Computed values

Calculations on the cleavage of SiH2Cl2* into SiH2Cl* and Cl* on the (111) face of Ni/Si-terminated NiSi predosed with 1.3 iPr-amd per square nanometre (1.54 nm² cell, iPr-amd: N,N'-diisopropylacetamidinate) with RPBE//rev-vdW-DF2 (remark: the clean surface's cell may differ in width; the clean surface's value is doubtful; it binds differently on the clean surface) yield a change in apparent activation energy relative to the clean surface, both measured from the gas phase of 0.51 eV.
With HISS, we obtain for a V_S–N complex near the a-HfO2/1L-WS2 interface (1.5 Å from interface 1, on the WS2 monolayer side) (remark: one site in one model; shallow levels aren't counted) a stable charge state with the Fermi level at the VBM of monolayer WS2 of 0.00 e and a net charge of the most stable defect state when the Fermi level is aligned with the CBM of the WS2 monolayer of -1 e.
With r²SCAN, we obtain for Ti substituting for W at the coincidence interface of tetragonal WSi2(110) with Si-terminated 3C-SiC(111) (one solute atom per 0.71 nm², matched at 4:9 surface cells, rotated by 0.2°, SiC strained by -1.7% and -2.5%) (remark: not checked against measurements; an idealized interface, with no sites tried inside the SiC) an E_FS^seg, bulk WSi2 substitutional site to WSi2 fracture surface (negative if bound) of -0.64 eV.
Calculations on dicobalt hexacarbonyl tert-butylacetylene adsorbed on hydroxylated β-Ga2O3(010), with 5.8 terminal OH and 5.8 bridging OH per nm² (adsorbed as the whole molecule, 0.73 per square nanometre) with r2SCAN+rVV10 yield a surface distortion energy of 0.08 eV, an adsorbate strain energy (distortion/interaction analysis) of 0.04 eV, an adsorbate-surface interaction energy relative to the deformed fragments of -1.12 eV and an adsorption energy contribution from nonlocal vdW correlation of -0.66 eV.
With PBEsol on HSE06 geometries, we obtain for Mg on In's site next to Mg on In's site in bixbyite In2O3 (space group Ia-3) (charge -1, spin 1/2, on the In site with 6 O at a mean 2.18 Å and the In site with 6 O at a mean 2.19 Å, about C1 symmetry, nucleus: In with 6 O at 2.12 to 2.27 Å, 2.27 Å from the atom with the most spin) (remark: this charge is never the stable one; the isotropic part lacks core polarization) an A_iso(¹¹⁵In) of -72.6 MHz and an axial hyperfine parameter b for indium-115 (with A∥ = a + 2b) of -2.46 MHz.
Calculations on an interstitial Cl atom (Cl_i) in diamond cubic Si (charge 0, spin 1/2, about C2 symmetry, nucleus: Cl with 2 Si at 2.17 Å, part of the defect, 2.17 Å from the atom with the most spin) with PBEsol on HSE06 geometries (remark: the cell is far too small for this state; sensitive to the k-mesh; the isotropic part lacks core polarization; in a test radical the isotropic part was over 25% off the all-electron value) yield a ³⁵Cl isotropic hyperfine coupling constant of 28.1 MHz and an anisotropic ³⁵Cl hyperfine parameter b (A∥ = a + 2b) of -0.50 MHz.
With HSE, we obtain for the C–N complex (CSi–NC) in 3C-SiC (lowest-energy configuration for each charge state) (remark: not checked against measurements) a ΔE_f (q = 0) at a hydrostatic volume change ΔV/V_0 = -1.5% of -174 meV, a ΔE_f (q = 0) at a hydrostatic volume change ΔV/V_0 = +1.5% of 166 meV, a formation energy relative to the unstrained crystal at -2% biaxial strain in the (001) plane, most stable orientation, defect charge 0 of -329 meV, a formation energy relative to the unstrained crystal at +2% biaxial strain in the (001) plane, most stable orientation, defect charge 0 of 275 meV, a change in defect formation energy at -1% strain under uniaxial stress along [110] for charge state 0, most favorable orientation of -170 meV and a change in defect formation energy at +1% strain under uniaxial stress along [110] for charge state 0, most favorable orientation of -14 meV.
With PBEsol on r2SCAN+rVV10 geometries, we obtain for a ferroelectric o-phase (Pca21) Hf0.5Zr0.5O2 (001) layer between two grounded W (110) contacts (thickness: 8 cation planes, alloy: ordered, electrodes: bcc W strained to the film, model: abrupt, single-domain, P reference: cubic fluorite, top interface: 100% Sc on the outermost cation sites and 1/2 O removed per site, P direction: bottom to top) (remark: not checked against measurements; the film became distorted at an interface) a top-interface n-type SBH change from its stoichiometric value of -1.10 eV.
Calculations on a Ga atom (bonded to 5 O; to 4 O without the defect; 2.47 Å from the defect) at interstitial H (charge +1; as a hydroxyl; nearest metals Ga at 2.5 Å, Ga at 2.6 Å, In at 2.8 Å, Ga at 2.8 Å and In at 2.9 Å) in amorphous In-Ga oxide (In:Ga = 1:5) with HSE06 on r2SCAN geometries (remark: such values missed their lab check; a learned potential made the glass) yield a ⁷¹Ga quadrupole coupling constant (C_Q) of -25.1 MHz.
With rev-vdW-DF2, we obtain for an ordered monolayer of the carboxylic acid C11H5F17O2 (R-COOH → RCOO* + ½ H2, R = 1H,1H,2H,2H-perfluorodecyl) on bare NiAl(110) (remark: not checked against measurements; a small difference, which magnifies errors) a reaction energy per additional molecule as coverage goes from 2.47 to 2.89 nm⁻² (negative if favourable) of -2.4 eV and a reaction energy per additional molecule as coverage goes from 2.89 to 3.46 nm⁻² (negative if favourable) of -2.2 eV.
Calculations on the C40 TaSi2(0001) / TiN(111) / C40 TaSi2(0001) trilayer whose rock-salt TiN spacer is 7 atomic planes thick and N-terminated (stacking sequence from the bottom, 3:7:3 surface-cell match, coherency strain at most 3%, relative azimuthal rotation of close-packed rows between neighbours 17° then 17°) with r²SCAN (remark: this method missed its lab check; an idealized interface) yield a work of adhesion at the bottom TaSi2/TiN interface of 2.74 J/m2.
With LDA on r2SCAN+rVV10 geometries, we obtain for a free-standing (100) film of 6 cation layers cut from polar orthorhombic (Pca21) Hf0.5Zr0.5O2 (polar axis c, Hf and Zr in alternate planes, 1×2 cell, bare, doped with 2 Dy for Hf and 1 O vacancy per 51 Å² cell, dopants in the outermost cation layer at the face with the lower vacuum level before doping) (remark: the same calculation in r2SCAN+rVV10 missed its lab check; the doped film is only metastable; the doped film is only metastable with the dopants in the middle; includes a rearrangement of a face with the dopants in the middle) an energy change on moving Dy from the film's middle to the site, negative if favorable of -0.504 eV per Dy.
Calculations on an N atom (bonded to 1 H at 1.02 Å and 3 Si at 1.87 to 1.94 Å; bonded to the added H; 1.0 Å into the 4H-SiC from the interface at the C face (000-1) of 4H-SiC) at interstitial H (charge +1; at the interface at the C face (000-1) of 4H-SiC) in a stack of nitrided SiO2 on the polar faces of 4H-SiC with HSE06 ΔSCF (remark: atoms' shifts narrowly missed their lab check; one small model of the interface) yield a N 1s core-level shift relative to the same atom in the defect-free structure of 2.57 eV.
With HSE, we obtain for Mg on Si's site next to P on Si's site in β-Si3N4 (space group P63/m) (charge 0, spin 1/2, about C1 symmetry, nucleus: N with 2 Si at 1.74 Å and 1 Mg at 2.00 Å, with the most spin) a ¹⁴N principal hyperfine coupling constant (smallest in magnitude) of -11.9 MHz, a ¹⁴N A-tensor eigenvalue of intermediate magnitude of -12.1 MHz, a ¹⁴N HFC tensor principal value of greatest magnitude of 95.9 MHz and a core-polarization contribution to the ¹⁴N isotropic hyperfine coupling constant of -35.4 MHz.
With HSE06 on r2SCAN geometries, we obtain for an In atom (bonded to 5 O; 2.80 Å from the defect) at an O vacancy with one H 2.7 Å away (charge -1; as H on metal; the missing O was bonded to 1 In and 2 Zn; the metals nearest to the vacant site are Zn at 1.2 Å, Zn at 1.8 Å, In at 2.3 Å, Ga at 2.9 Å and Ga at 2.9 Å) in am-InGaZnO4 (remark: such values missed their lab check, which had only other elements; a learned potential made the glass; metals trap two of the electrons, and in HSE06 such forms are almost never as stable as charge +1) a ¹¹⁵In quadrupolar coupling constant C_Q of 251 MHz.
With RPBE on rescaled PBEsol geometries, we obtain for molybdenum as a solute on the (111) face of Ir (space group #225) (Mo substituting for a surface-layer Ir atom at the foot of the close-packed B-type step (triangular microfacet) on unreconstructed vicinal (332), terrace width 12.5 Å, one Mo per 8.1 Å of step) a local magnetic moment on Mo of 0.0 μB.
With r2SCAN with semicore states, we obtain for an O atom (bonded to 2 In and 1 Ga at 1.88 to 2.08 Å) in amorphous In-Ga mixed oxide with a molar In-to-Ga ratio of 1:1 (quenched sample no. 8, free of defects) (remark: such values missed their lab check; a learned potential made the glass) a NQCC C_Q for ¹⁷O of 5.70 MHz.
Calculations on gaseous SiH2F2 with ωB97X-D3(BJ) yield a net dipole moment of 1.51 D.
Calculations on the gas-phase abstraction WO2Cl2 + SiCl3 → WO2Cl + SiCl4 with ωB97X-D3(BJ) yield a ΔS‡ (298 K, 1 bar, doublet path, vs. separated reactants) of -180.2 J/(mol K) and a ΔZPE‡ (doublet, relative to separated reactants) of 2.7 kJ/mol.
Calculations on an O atom (bonded to 3 Ga; to 2 Ga and 1 Zn without the defect; 3.85 Å from the defect) at an O vacancy holding one H (charge -1; as H on metal; the missing O was bonded to 2 Ga and 1 Zn; nearest metals Ga at 1.4 Å, Zn at 1.8 Å, Ga at 2.2 Å, Ga at 3.1 Å and Ga at 3.2 Å) in amorphous Ga-Zn mixed oxide with a molar Ga-to-Zn ratio of 2:1 with LAK on r2SCAN geometries (remark: such values missed their lab check; a learned potential made the glass; metals trap two of the electrons; the sign means little, as η is near 1) yield a NQCC C_Q for ¹⁷O of -3.75 MHz.
Calculations on an O atom (bonded to 1 In and 3 Ga; 3.75 Å from the defect) at interstitial H (charge -1; as a hydroxyl; nearest metals Ga at 2.4 Å, Ga at 2.7 Å, In at 2.8 Å, In at 3.0 Å and Ga at 3.1 Å) in amorphous mixed oxide of indium, gallium and zinc in the atomic proportions 1:4:1 with HSE06 on r2SCAN geometries (remark: such values missed their lab check; a learned potential made the glass; metals trap two of the electrons, and in HSE06 such forms are almost never as stable as charge +1) yield a NQCC C_Q for ¹⁷O of 3.40 MHz.
With r²SCAN, we obtain for an In atom (bonded to 5 O; 3.62 Å from the defect) at interstitial H (charge +1; as a hydroxyl; nearest metals Ga at 2.4 Å, In at 2.6 Å, In at 2.7 Å, In at 2.8 Å and In at 3.1 Å) in amorphous In-Ga oxide (In:Ga = 3:1) (remark: such values missed their lab check, which had only other elements; a learned potential made the glass) a ¹¹⁵In quadrupolar coupling constant C_Q of 302 MHz and an asymmetry parameter of the nuclear quadrupole interaction of 0.60.
Calculations on an O atom (of a hydroxyl; neighbours Ga at 1.86 Å (which has 4 O), Ga at 1.90 Å (4 O); H at 0.999 Å; 1.0 Å from the defect) at interstitial H (charge -1; as a hydroxyl; nearest metals Ga at 2.4 Å, Ga at 2.5 Å, Ga at 2.5 Å, In at 2.9 Å and Ga at 3.2 Å) in amorphous In-Ga mixed oxide with a molar In-to-Ga ratio of 1:2 with r²SCAN (remark: such values missed their lab check; a learned potential made the glass; metals trap two of the electrons, and in HSE06 such forms are almost never as stable as charge +1) yield a NQCC C_Q for ¹⁷O of 6.47 MHz and an asymmetry parameter of the nuclear quadrupole interaction of 0.48.
Calculations on an interstitial B atom (B_i) in rock-salt PbSe with DD-RSH-CAM + a hydrogenic model with r2SCAN's band mass (remark: a lower state may be missing; spin-orbit coupling matters here, and is left out; this method missed its lab check) yield a (0/+1) level relative to the valence band maximum of 0.54 eV and a donor ionization energy (0/+1) of 0.00 eV.
With PBEsol on r2SCAN geometries, we obtain for vacancy-assisted Sn migration in Al3Ru2 (space group #139) (begun from Sn on an Ru site and an Ru vacancy, lowest pair configuration with Sn relocated to an Al site) (remark: not checked against measurements; the host rearranges differently round the pair and the lone vacancy) an impurity–vacancy binding energy (positive if attractive) of 0.56 eV.
With one-shot HSE06 on r2SCAN+rVV10 orbitals and geometries, we obtain for a free-standing (101) slab of polar orthorhombic (Pca21) ZrO2 with 8 cation layers (polar axis [001], HF-covered surfaces (1 HF/37 Å² each)) (remark: not checked against measurements; the bare film is only metastable; it may have no barrier to the lower form; sensitive to the arrangement of H; only metastable) an IE shift vs. bare film (from bulk E_v, avg. of both faces) of 0.93 eV.
Calculations on a single W adatom at a close-packed step of Rh(100) with transition-state theory on RPBE with PBEsol's prefactor (remark: the same calculation in r2SCAN+rVV10 missed its lab check on barriers; the adatom is metastable, as it's lower once it enters or rearranges the surface) yield a single-path hop rate of a step-attached adatom along the step foot at 25 °C of 0.00013 s⁻¹, a single-path hop rate of a step-attached adatom along the step foot at 100 °C of 0.26 s⁻¹, a single-path hop rate of a step-attached adatom along the step foot at 250 °C of 1500 s⁻¹ and a single-path hop rate of a step-attached adatom along the step foot at 400 °C of 190000 s⁻¹.
With RPBE//rev-vdW-DF2, we obtain for SiH2I2(ads) → SiH2I(ads) + I(ads) on Si-terminated CoSi2(111), iPr-amd-precovered at 1.3 nm⁻² (1.49 nm² cell, iPr-amd: N,N'-diisopropylacetamidinate) (remark: the reactant is unbound in this method, so this means little) an intrinsic activation energy of the surface step, from the adsorbed reactant of 1.45 eV.
With rev-vdW-DF2, we obtain for MoO2Cl2 adsorbed on Mo(321) precovered with 5.4 Al per nm² (1.11 nm² cell) (remark: this method missed its lab check on clean surfaces; it may split as it lands; an adsorbed state may be short-lived) a change in adsorption energy relative to the clean surface (positive = weaker binding) of 0.90 eV.
With r2SCAN+rVV10, we obtain for an isolated Ru adatom at the A-type step (square microfacet) of Ru(0001), with every third edge site occupied by Co (remark: this method missed its lab check on barriers; the program warned about an electronic state; functionals disagree on its spin; the added element's arrangement is assumed) an E_d for hopping along the lower side of the step edge of 1.161 eV.
With DD-r2SCAN, we obtain for the N–Y complex (NO–YHf) in ordered Hf0.5Zr0.5O2 (space group #7) (ordered alloy, ground-state structure in each charge state) (remark: the supercell may bias an open shell's anisotropy; not checked against measurements) a lowest principal value of the elastic dipole tensor for q = +3, E_F = E_VBM (positive = expansive) of 14.5 eV, a median eigenvalue of P_ij for q = +3 and E_F = E_v (positive = lattice expansion) of 20.3 eV and a most positive principal value of the elastic dipole tensor for charge state +3, Fermi level pinned at the VBM (positive for an expansive defect) of 25.0 eV.
Calculations on the first transition state in the aqueous cleavage of the Ge-Ge bond of Ge(GeH3)(OH)F-GeH3 (a cluster model of germanium) by HF (3 further explicit waters, etchant at 1 mol/L, associative path; at this point: Ge-F forms and H transfer) with ωB97M-V/SMD//B3LYP-D4 yield a Wiberg bond order between the central Ge and the leaving Ge of 0.93, an intrinsic atomic orbital partial charge on the central germanium atom of 0.97 e, an IAO partial charge of the leaving germanium atom of 0.28 e and a Wiberg bond index of the forming Ge–F bond of 0.14.